Formula, Space group, Case, Method, Remark, Surface energy [J/m2]
Cs₄CI₃, "R3̄m, rhombohedral", (022̄1) face, DFT-r2SCAN, -, 0.14
TaNb4Fe4P4, I4/m, (100) surface, DFT-r2SCAN, -, 2.14
Ru₃VSi₂, "P3̄m1, trigonal", (101̄2) face, DFT-r2SCAN, -, 1.95
ZrScMgN₃, "Imm2, orthorhombic", (103) face, DFT-r2SCAN, -, 1.31
LaRb₃F₆, "P2₁/c, monoclinic", (010) face, DFT-r2SCAN, -, 0.28
Pt₂Mn, "I4/mmm, tetragonal", (107) face, DFT-r2SCAN, -, 1.78
AlBO3, C2/c, (30-1) surface, DFT-r2SCAN, -, 1.26
In₂Sb₂Te₃, "R3̄m, rhombohedral", (101̄1) face, r2SCAN+rVV10, -, 0.46
TaW4C5, Amm2, (053) surface, DFT-r2SCAN, -, 3.69
In₂Fe₄NaSbO₁₂, "P2₁/c, monoclinic", (001) face, r2SCAN+U, may be polar, 1.35
Cd3NiCr8S16, Cc, (100) surface, DFT-r2SCAN, may be polar, 0.92
corundum-type chromia, -, (011̄2) face, r2SCAN+U, -, 1.65
Hf₂Mn₂Ba₄O₁₁, "P4₂/mmc, tetragonal", (211) face, DFT-r2SCAN, -, 1.19
Al₆PtNi₆SrO₁₈, "R3̄, rhombohedral", (31̄2̄1) face, DFT-r2SCAN, -, 1.35
Ca₃Si₄, "P6₃/m, hexagonal", (123̄1) face, DFT-r2SCAN, may be polar, 1.02
NbO₂I, "Pnma, orthorhombic", (100) face, r2SCAN+D4, -, 0.10
InCd₂NaS₄, "R32, rhombohedral", (0001) face, r2SCAN+rVV10, -, 0.18
Cu₂O₄NF, "Fdd2, orthorhombic", (011) face, r2SCAN+rVV10, may be polar, 0.42
TcSnO₄, "I4₁md, tetragonal", (100) face, DFT-r2SCAN, -, 1.32
KP, P212121, (001) surface, r2SCAN+rVV10, -, 0.33
BiFeO₃ (bismuth ferrite), "P2₁3, cubic", (110) face, r2SCAN+U, -, 0.51
In₂GePo, "I4̄2d, tetragonal", (101) face, r2SCAN+rVV10, -, 0.62
Al₄Be₁₅O₂₁, "P31m, trigonal", (112̄0) face, DFT-r2SCAN, may be polar, 1.81
A15 Nb₃Si, -, (110) face, DFT-r2SCAN, -, 2.18